Calculated properties

LuNi$_5$Sn (Pnma) by r2SCAN+rVV10 => elongation of the Wulff shape 1.02, ECS flatness 1.05, Wulff area ratio A$_{hkl}$/A$_{total}$ for the dominant form 19.7 %, average surface energy of the equilibrium crystal shape 2.10 J/m², E$_{form}$ (5 nm NP) -0.127 eV per atom, ECS sphericity 0.97
SrNi4O8 (R-3m) by r2SCANh => formation energy -1.41 eV per atom
AgCuGeTe$_3$ (P2$_1$/m) by r2SCAN+rVV10 => formation energy -0.01 eV per atom
Nb$_3$MoO$_8$ (Cm) by r2SCAN+U+rVV10 => modulus of rigidity 45 GPa, Young's modulus of elasticity 125 GPa
Hg$_2$As$_3$Br (C2/c) by r²SCAN => mass density 7.48 g/cc, energy above the convex hull of competing phases -26 meV per atom, cohesion energy 2.01 eV per atom
rhombohedral GeTe by HSE06 with spin-orbit coupling => theoretical VBM–CBM gap 0.60 eV [measured: optical gap = 0.8 eV (crystalline, approximate absorption edge, probably Burstein-shifted above the true gap)]
ordered SiTe$_{0.0625}$S$_{1.9375}$ (C2) by B3LYP => net magnetization 0.00 μ_B/atom
Sb$_3$Te$_2$S (P$\bar{3}$m1) by HSE06+D3 => net magnetization 0.00 μ_B/atom
LaAgCdP$_2$ (P3m1) by r²SCAN => formation energy -0.84 eV per atom
C$_2$SO$_4$F$_4$ (P2$_1$/c) by r2SCAN+rVV10 => modulus of rigidity 5 GPa, Young's modulus of elasticity 14 GPa
Al$_{35}$MoN$_{36}$ (Cm) by HSEsol (remark: the magnetic order is undecided) => maximum local moment m$_{max}$ 1.35 μ_B, J$_s$ 0.05 T
InSbSe$_3$ (Cmc2$_1$) by G0W0 with spin-orbit coupling => theoretical VBM–CBM gap 1.36 eV [measured: InSbSe3 (α, orthorhombic): band gap = 1.1 eV]
AcGaO$_3$ (Pm$\bar{3}$m) by r²SCAN => formation energy -2.96 eV per atom
PbZn$_{12}$Si$_5$O$_{24}$ (P1) by r2SCANh => formation energy -2.11 eV per atom
Mg$_4$V$_2$O$_9$ (P$\bar{3}$c1) by the study of doping limits (r2SCAN, against HSE06's band edges) => n-type doping limit below the conduction band minimum 0.04 eV, p-type doping limit above the VBM 1.72 eV
NdNiGe (Pnma) by r²SCAN => mass density 8.01 g/cc, energy above the convex hull of competing phases 40 meV per atom, DOS at E$_F$ 0.84 per eV per atom
Mg$_2$CdSe$_3$ (Cc), (13$\bar{3}$) face by r²SCAN => surface energy γ 0.49 J/m²
Rb$_2$TiTe$_3$O$_{12}$ (R$\bar{3}$m) by r²SCAN => mass density 5.07 g/cc, energy above the convex hull of competing phases -99 meV per atom, cohesion energy 4.32 eV per atom
GdF$_3$ (Fm$\bar{3}$m) by r2SCAN+U ΔSCF, scaled to measurement (remark: in a strongly distorted host) => estimated energy of the first Ce³⁺ 4f–5d absorption band 5.23 eV
Ag2InBS4 (I-4), (110) surface by r²SCAN => r2SCAN molecular adsorption energy of CH$_4$ -0.13 eV
Sn$_2$O$_3$ (P2$_1$/c) by HSE => theoretical VBM–CBM gap 2.48 eV
TiTe7S16 (R-3m) by HSE06+D3 => mass density 4.41 g/cc, energy above the convex hull of competing phases 131 meV per atom
Li2BaMg2Ge2 (R-3m) by r2SCAN+rVV10 => theoretical VBM–CBM gap 0.00 eV
Cu2MgSSiTe3 (Cm), (11-2) slab by r2SCAN+rVV10 => surface energy γ 0.54 J/m²